First-principles data

With PBEsol on HSE06 geometries, we obtain for a rhodium-for-zirconium substitution in monoclinic ZrO2 (P2_1/c, no. 14) (charge +2, spin 3/2, about C1 symmetry, nucleus: O with 1 Rh at 2.13 Å and 3 Zr at 2.20 to 2.50 Å, 2.13 Å from the atom with the most spin) (remark: a lower, rearranged state exists) a ¹⁷O Fermi contact term of -2.87 MHz, an axial component of the ¹⁷O hyperfine tensor, (A∥ − A_iso)/2 of -2.31 MHz, a quadrupolar coupling constant χ of oxygen-17 of -4.53 MHz and a spin density integrated over the atom's Voronoi cell of 0.054 electrons.

With PBEsol on HSE06 geometries, we obtain for a gallium-for-aluminum substitution neighboring a magnesium-for-aluminum substitution in α-Al2O3 (charge 0, spin 1/2, about C1 symmetry, nucleus: O with 2 Al at 1.84 to 1.95 Å and 1 Mg at 2.02 Å, with the most spin) a ¹⁷O Fermi contact term of -22.2 MHz, an axial component of the ¹⁷O hyperfine tensor, (A∥ − A_iso)/2 of -73.7 MHz, a quadrupolar coupling constant χ of oxygen-17 of -8.32 MHz and a spin density integrated over the atom's Voronoi cell of 0.477 electrons.

Calculations on a beryllium-for-gallium substitution neighboring an indium-for-gallium substitution in β-Ga2O3 (C2/m, no. 12) (charge +1, spin 1, on the Ga site with 4 O at a mean 1.84 Å and the Ga site with 6 O at a mean 2.00 Å, about C1 symmetry, nucleus: O with 1 Be at 1.73 Å and 2 Ga at 1.93 to 2.11 Å, 2.59 Å from the atom with the most spin) with r2SCAN on HSE06 geometries (remark: in a test radical the isotropic part was over 25% off the all-electron value) yield a ¹⁷O Fermi contact term of -48.7 MHz and an axial component of the ¹⁷O hyperfine tensor, (A∥ − A_iso)/2 of -50.9 MHz.

With PBEsol on HSE06 geometries, we obtain for a carbon-for-oxygen substitution neighboring an yttrium-for-zirconium substitution in ordered Hf0.5Zr0.5O2 (Pc, no. 7) (polar orthorhombic phase, Hf and Zr in alternate (001) planes, charge 0, spin 1/2, on the O site with 2 Hf and 1 Zr at a mean 2.11 Å, about C1 symmetry, nucleus: O with 1 Zr at 2.00 Å, 1 Hf at 2.05 Å and 1 Y at 2.28 Å, 2.81 Å from the atom with the most spin) (remark: this charge is never the stable one) a ¹⁷O Fermi contact term of -4.82 MHz, an axial component of the ¹⁷O hyperfine tensor, (A∥ − A_iso)/2 of -2.48 MHz, a quadrupolar coupling constant χ of oxygen-17 of -1.00 MHz and a spin density integrated over the atom's Voronoi cell of 0.019 electrons.